{"compound": "gaseous Si(vinyl)F2", "system": "name: difluoro(vinyl)silicon", "method": "ωB97M-V//ωB97X-D3(BJ)", "Si 3p share of the orbital emptied by vertical ionization [%]": 41, "Si 3s share of the orbital emptied by vertical ionization [%]": 23, "C 2p share of the orbital emptied by vertical ionization [%]": 14, "F 2p share of the orbital emptied by vertical ionization [%]": 12, "share of the orbital emptied by vertical ionization that lies outside the free atoms' occupied shells [%]": 6, "root-mean-square radius of the orbital emptied by vertical ionization [Å]": 1.7}
{"compound": "gaseous Si(OMe)2(OtBu)", "system": "name: (tert-butoxo)dimethoxosilicon", "method": "ωB97M-V//ωB97X-D3(BJ)", "Si 3p share of the orbital emptied by vertical ionization [%]": 30, "O 2p share of the orbital emptied by vertical ionization [%]": 29, "Si 3s share of the orbital emptied by vertical ionization [%]": 27, "C 2p share of the orbital emptied by vertical ionization [%]": 4, "share of the orbital emptied by vertical ionization that lies outside the free atoms' occupied shells [%]": 6, "root-mean-square radius of the orbital emptied by vertical ionization [Å]": 1.7}